DFT results

Formula	Symmetry	Case	Theory	Remark	IP [eV]	lab value
GeTe	Ibam, orthorhombic	ultrathin sheet, 2-layer	DFT (LDA)	-	4.90	-
rock-salt MgSe	Fm-3m	(001) surface, 13.6 Å film	SCAN	-	5.56	-
(100) Ga2NAs surface	Pmn2_1, orthorhombic	7.1 Å thick film	PBEsol+D3(BJ)	-	5.28	-
WSeTe	Imm2, orthorhombic	ultrathin sheet, 1-layer-thick film	optB86b-vdW	-	4.99	-
SnSSe	-	sheet	r2SCAN+D3(BJ)	doubtful	6.29	-
(001) Sc2TaNbO8 surface	Immm, orthorhombic	3.4 Å thick film	revPBE	-	5.92	-
HfPtS4	-	ultrathin sheet	DFT-PBEsol	-	6.01	-
In2O3	C2/c	(001) surface, 10.6 Å film	DFT-r2SCAN	-	6.54	In2O3 (Ia-3): ionisation energy = 8.15 eV
La2N2IBr	-	sheet	DFT-PBE	doubtful	5.08	-
(11-20) CuPt-ordered In0.5Ga0.5As surface	R3m, rhombohedral	12.5 Å thick film	PBE+D3(BJ)	-	4.86	-
TiNiSi	F-43m	(110) surface, 3.9 Å film	DFT-r2SCAN	-	4.16	-
Bi6Se2STe6	-	sheet	HSE06@PBE	-	5.71	-
HfSiC2	R3m	(11-20) surface, 9.8 Å film	PBE0@PBE	-	4.51	-
ordered MoS0.5Te1.5	Pmc2_1, orthorhombic	ultrathin sheet, 2-layer	HSE06@PBE	doubtful	4.46	-
As2SSe2	-	sheet	DFT-PBE	doubtful	5.15	-
(110) chalcopyrite CuAlSe2 surface	I-42d, tetragonal	3.9 Å thick film	DFT-PBE	-	5.55	-
(11-20) GaN surface	R-3m, rhombohedral	9.4 Å thick film	DFT (LDA)	-	4.62	GaN (P63mc): ionisation energy = 7.5 eV (p-type; sum of electron affinity and band gap)
CdSnTe2	R-3m	(11-20) surface, 8.9 Å film	DFT (LDA)	-	4.83	-
(11-20) AgBiS2 surface	R-3m, rhombohedral	4.1 Å thick film	DFT-PBE	-	5.19	-
(11-20) NaHFCl surface	R3m, rhombohedral	4.1 Å thick film	DFT-r2SCAN	-	7.78	-
InGa2AsSb2	P3m1	(11-20) surface, 4.3 Å film	PBE+D4	-	4.80	-
BiSb3Te6	-	sheet	DFT-HSE06	-	5.27	-
(11-20) GaBP2 surface	R3m, rhombohedral	3.5 Å thick film	DFT (LDA)	-	5.84	-
Cd2AsCl	P3m1	(11-20) surface, 8.9 Å film	DFT-r2SCAN	-	5.35	-